Simulation summary

| Formula | Symmetry | lab value | Functional | Remark | Formation energy [eV/atom] |
|---|---|---|---|---|---|
| zinc blende SiGe | - | - | revPBE | - | 0.04 |
| TaReS3Se | P3m1 | - | DFT (LDA) | doubtful: it includes the strain energy of another functional's geometry | -0.76 |
| Pb2TiSnO6 | Pmm2 | - | MS2 | doubtful: it includes the strain energy of another functional's geometry | -2.04 |
| Al3As2Sb | Cm | - | DFT-PBE | - | -0.35 |
| TiHf2SiO8 | Pm | - | DFT (r2SCAN) | - | -3.41 |
| BiScO3 | R3c | - | DFT-PBEsol | - | -2.46 |
| LaAlO3 | I4/mcm | LaAlO3 (perovskite, R-3c): formation enthalpy -1801.6 kJ/mol, or -3.7345 eV/atom (298 K) | DFT-PBE | - | -3.28 |
| In2GaAlO6 | Cm | - | DFT-PBEsol | - | -1.96 |
| Ta4WS8 | P-3m1 | - | DFT-PBE | doubtful: it includes the strain energy of another functional's geometry | -0.92 |
| W6FeNi | Pm-3 | - | DFT (r2SCAN) | doubtful: it includes the strain energy of another functional's geometry | 0.18 |
| GaVS2Se2 | P2/m | - | DFT (LDA) | doubtful: it includes the strain energy of another functional's geometry | -0.57 |
| BaLaCoO4 | Aea2 | - | PBE+U | - | -2.73 |
| HfN | P63mc | HfN (cubic, Fm-3m): formation enthalpy -373.6 kJ/mol (298 K) | r²SCAN+rVV10 | doubtful: it includes the strain energy of another functional's geometry | -1.55 |
| La2CoNbS6 | P4/mmm | - | MACE-MPA-0 (machine-learned potential) | - | -1.16 |
| Hf2RuNiSi2 | R-3m | - | DFT-PBE | doubtful: it includes the strain energy of another functional's geometry | -0.32 |
| HfZrO4 | P21/c | - | vdW-DF-cx | doubtful: it includes the strain energy of another functional's geometry | -3.63 |